Computed values

[SCAN] In3Ag2Co2Sb3 in P3m1, on the lattice of In3Cu2Co2Sb3: average DOS within approximately ±0.2 eV of the Fermi level = 0.426 states/eV per atom
[optB86b-vdW] PdPt4CdSb in P4/mmm: average DOS within approximately ±0.2 eV of the Fermi level = 0.389 states/eV per atom
[SCAN] Cr3Si in Pm-3n, +3% biaxial strain in the (001) plane: average DOS within approximately ±0.2 eV of the Fermi level = 0.665 states/eV per atom, strain energy Es = 32.57 meV per atom, average in-plane normal stress (+ tensile, − compressive) = 15.13 GPa
[GGA-PBEsol] GaRu8 in I4/mmm: average DOS within approximately ±0.2 eV of the Fermi level = 0.809 states/eV per atom
[r²SCAN] La4SbP2Se in P2/m: average DOS within approximately ±0.2 eV of the Fermi level = 0.306 states/eV per atom, Voigt–Reuss–Hill shear modulus = 41.11 GPa, VRH Young's modulus = 103.0 GPa, Poisson's ratio νH in the Hill approximation = 0.252, aggregate compressional wave velocity VP = 4.668 km s⁻¹, vt (polycrystal) = 2.687 km s⁻¹
[MS-PBEl] Mo4V3 in I4/mmm: average DOS within approximately ±0.2 eV of the Fermi level = 0.601 states/eV per atom
[GGA-PBEsol] Ti2SiN in R-3m, fixed Ti2GeN cell: average DOS within approximately ±0.2 eV of the Fermi level = 0.698 states/eV per atom, average vF = 3.936 10⁵ m/s
[GGA-PBEsol] Co2BaGe in P63/mmc, P = 1.5 GPa (remark: doubtful): average DOS within approximately ±0.2 eV of the Fermi level = 1.328 states/eV per atom
[r²SCAN] LaCoSn6 in P4/mmm: average DOS within approximately ±0.2 eV of the Fermi level = 0.876 states/eV per atom
[r²SCAN] PuSi in Pm-3m: average DOS within approximately ±0.2 eV of the Fermi level = 2.610 states/eV per atom, average vF = 1.755 10⁵ m/s, near-EF spin polarization = 81.86 %, max. atomic spin moment ms = 5.260 μB, ΔE relative to Pnma = 381.9 meV per atom
[GGA-PBEsol] Mo5Nb2 in C2/m, +3% biaxial strain parallel to (001): average DOS within approximately ±0.2 eV of the Fermi level = 0.531 states/eV per atom, strain energy Es = 37.78 meV per atom, average in-plane normal stress (+ tensile, − compressive) = 12.02 GPa
[PBEsol+SOC] Fe2Pd6CuAg in Cm: average DOS within approximately ±0.2 eV of the Fermi level = 0.712 states/eV per atom, max. atomic spin moment ms = 3.043 μB, largest magnitude of the atomic orbital moment μL = 0.048 μB